Calculated properties

Si-Si bond cleavage in SiF₃-SiH₃ (a cluster model of silicon) by F⁻ in aqueous solution, with 3 extra explicit water molecules and 1 M etchant, via an associative route / r2SCAN-D4/SMD//B3LYP-D4 (remark: this method missed its lab check) / Gibbs energy of the reactant complex relative to the separated reactants (25 °C) 38.5 kJ/mol / Gibbs energy of the first intermediate relative to the separated reactants (adduct, 25 °C) -23.0 kJ/mol / Gibbs energy of the second transition state relative to the separated reactants (Si-O forms, 25 °C) -4.7 kJ/mol / Gibbs energy of the second intermediate relative to the separated reactants (adduct, 25 °C) -13.1 kJ/mol / Gibbs energy of the third transition state relative to the separated reactants (Si-Si breaks and 2 H transfers, 25 °C) 43.9 kJ/mol / Gibbs energy of the product complex relative to the separated reactants (25 °C) -136.8 kJ/mol
gas-phase dissociative electron attachment e⁻ + SiH2Me → SiHMe⁻ + H / r2SCAN-D4//ωB97X-D3(BJ) (remark: not checked against measurements) / thermochemical threshold energy at 0 K 2.17 eV
Ge-I, Al interstitial, in the lowest-energy configuration along its migration path / r2SCAN (remark: this method missed its lab check) / isotropic principal value of the elastic dipole (positive if it expands the crystal) (charge +1, Fermi level at the valence band top) 10.0 eV
o-HfO₂ (Pca2₁, polar) with 6.25% of O sites vacant and uncompensated, Hf₃₂O₆₀ cell at zero stress, coherent polarization reversal along the Pbcm pathway, O ions moving across the cation planes / r2SCAN+rVV10 / mean travel of the anions relative to the cations 0.697 Å / effective charge of an anion over its travel -2.06 e